We ran PBE0-D3(BJ)//ωB97X-D3(BJ) on gaseous RhMeCl2 (name: dichloro(methyl)rhodium) (remark: not checked against measurements; a ground state's spin is unsure) and found that its vertical ionization energy is 9.47 eV, its adiabatic ionization energy (AIE) is 9.40 eV, its vertical electron affinity is 3.00 eV and its adiabatic electron affinity is 3.15 eV.
When gaseous CH2 (name: methylene) is calculated with r²SCAN-D4//ωB97X-D3(BJ) (remark: not checked against measurements), the vertical ionization energy is 10.65 eV, the vertical electron affinity is 0.07 eV and the vertical detachment energy of the anion is 0.96 eV.